DFT results

HSE run on lead lutetium selenide PbLu2Se4 [No. 10] finished: theoretical energy gap = 2.16 eV
HSE run on CsHfF5 [P4/mmm] finished: theoretical energy gap = 8.71 eV
HSE run on yttrium tungsten nitride YWN3 [No. 19] finished: theoretical energy gap = 1.63 eV
G0W0 with spin-orbit coupling run on CsCl-type CsF [Pm-3m] finished: theoretical energy gap = 9.81 eV; vs observed: CsF (rock salt, Fm-3m): band gap = 9.8 eV (mostly low-temperature values)
HSE06+D3 run on potassium niobium sulfide KNbS2 [No. 194] finished: theoretical energy gap = 1.37 eV
HSE run on Ag3SCl [Pm-3m] finished: theoretical energy gap = 2.35 eV
r²SCAN run on Ti5SiAs2 [No. 63] finished: theoretical energy gap = 0.00 eV
r²SCAN run on strontium chromium osmium oxide Sr2CrOsO5 [No. 107] finished: theoretical energy gap = 0.00 eV
r2SCAN+rVV10 run on potassium bismuth oxide KBiO2 [No. 140] finished: theoretical energy gap = 1.72 eV
HSE run on radium lanthanum protactinium oxide Ra2LaPaO6 [No. 225] finished: theoretical energy gap = 4.90 eV
HSE run on Na(HF)2F·H2O [No. 12] finished: theoretical energy gap = 7.96 eV
HSE run on vacancy-ordered double perovskite PtRb2Br6 [No. 225] finished: theoretical energy gap = 2.07 eV